Simulation summary

In5BiSe (P6/mmm)
functional: r2SCAN+rVV10
calculated VBM–CBM gap: 0.00 eV

Mg₂Fe₅Cu₂CdAl₆ (P4/mmm)
functional: r2SCAN+rVV10
calculated VBM–CBM gap: 0.00 eV

Ni₂SiO₅ (P1̄)
functional: HSE
calculated VBM–CBM gap: 2.29 eV

MgCr(CO₃)₂ (P1̄)
functional: r2SCAN+U+rVV10
calculated VBM–CBM gap: 3.37 eV